HfSeS₂ in Pm, No. 6 by r²SCAN+D4, averaged at 300 K -> ⟨mh*⟩ 1.50 m0
CuMnP₂S₆ in C2, No. 5 by r²SCAN+rVV10, averaged at 300 K -> ⟨mh*⟩ 2.28 m0
RbHgSeBr in C222₁, No. 20 by r²SCAN+rVV10, averaged at 300 K -> ⟨mh*⟩ 1.64 m0
SiPCl in Pmn2₁, No. 31 by r²SCAN+rVV10, averaged at 300 K -> ⟨mh*⟩ 1.59 m0
In3Se3Br in P3m1 by r²SCAN+rVV10, averaged at 300 K -> ⟨mh*⟩ 0.90 m0
K₅Sb₂I in I4/mcm, No. 140 by r²SCAN, averaged at 300 K -> ⟨mh*⟩ 3.18 m0
RhI₂Cl in Cmc2₁, No. 36 by r²SCAN+rVV10, averaged at 300 K -> ⟨mh*⟩ 2.54 m0
CdP2 in I4122 by r²SCAN+rVV10, averaged at 300 K -> ⟨mh*⟩ 0.56 m0
magnesium indium sulfide (Mg₂In₂S₅) in P3̄m1, No. 164 by r²SCAN, averaged at 300 K -> ⟨mh*⟩ 2.55 m0
1T-ZrSe2 in P-3m1 by r²SCAN+D4, averaged at 300 K -> ⟨mh*⟩ 0.56 m0
lead sulfide (PbS₂) in I4/mcm, No. 140 by r²SCAN, averaged at 300 K -> ⟨mh*⟩ 0.21 m0
HgSi₂O₄ in Imma, No. 74 by PBE, averaged at 300 K -> ⟨mh*⟩ 1.80 m0
rubidium lead copper telluride (RbPb₄CuTe₅) in I4̄, No. 82 by r²SCAN, averaged at 300 K -> ⟨mh*⟩ 1.93 m0
MgZn₂TeO₆ in R3, No. 146 by r²SCAN, averaged at 300 K -> ⟨mh*⟩ 4.07 m0
alpha-CsPbI3 in Pm-3m by r²SCAN, averaged at 300 K -> ⟨mh*⟩ 0.172 m0
zinc-blende ZnS in F-43m by r²SCAN, averaged at 300 K -> ⟨mh*⟩ 0.76 m0 [experiment: hole mass 0.59 m_e (zincblende, 300 K)]